{"formula": "tetragonal Hg₄CdSe₅", "sg": "I4̄m2, No. 119", "xc": "PET-OMAD-S (machine-learned potential)", "formation energy [eV per atom]": -0.27}
{"formula": "rhombohedral In₅PAs₂Sb₂", "sg": "R3m, No. 160", "xc": "PET-MAD-S 1.6 (machine-learned potential)", "formation energy [eV per atom]": -0.29}
{"formula": "cubic AuCa₆SiN₂", "sg": "Fm3̄m, No. 225", "xc": "PBEsol", "formation energy [eV per atom]": -0.75}
{"formula": "SrPtZn", "sg": "Ima2", "xc": "PBE", "formation energy [eV per atom]": -0.55}